Computed values

Y3PdAg2 (P-3m1, trigonal), (11-20)-oriented surface, 7.5 Å film | DFT-r2SCAN | mean nearest-neighbor separation 2.973 angstrom | height difference between the highest and lowest nuclei in the film 5.117 angstrom | shortest interatomic distance 2.824 angstrom
AuSn3Sb (P21/c, monoclinic), (001)-oriented surface, 17.8 Å film | DFT-r2SCAN | mean nearest-neighbor separation 2.787 angstrom | height difference between the highest and lowest nuclei in the film 15.85 angstrom | shortest interatomic distance 2.673 angstrom